alpha-quartz GeO2, magnesium diffusing interstitially, path: the lowest for long-range travel along one line, charge +2 by PBEsol (remark: a rival form or path lies close; not checked against measurements) → migration volume (positive if pressure raises the barrier) 1.9 Å³, slope of the migration barrier with tensile biaxial strain in the (001) plane -30 meV/%, slope of the migration barrier with tensile strain under uniaxial stress along [100] (minimum over orientations) -29 meV/%, slope of the migration barrier with tensile strain under uniaxial stress along [100] (maximum over orientations) 28 meV/%
zinc-blende GaAs [No. 216], calcium diffusing interstitially, path: the lowest for long-range travel, charge +2 by PBEsol (remark: the same calculation in r2SCAN missed its lab check) → migration volume (positive if pressure raises the barrier) 7.0 Å³, slope of the migration barrier with tensile biaxial strain in the (001) plane -33 meV/%, slope of the migration barrier with tensile strain under uniaxial stress along [110] (minimum over orientations) -60 meV/%, slope of the migration barrier with tensile strain under uniaxial stress along [110] (maximum over orientations) 27 meV/%